* homogeneous gas reaction in which RhCl(PF₃)₂ and Si₂H₆ swap ligands to yield RhH(PF₃)₂ and SiH₃SiH₂Cl: ωB97M-V//ωB97X-D3(BJ) Eckart tunneling factor at the highest transition state (100 °C) 1, Eckart tunneling factor at the highest transition state (200 °C) 1, Eckart tunneling factor at the highest transition state (300 °C) 1, Eckart tunneling factor at the highest transition state (400 °C) 1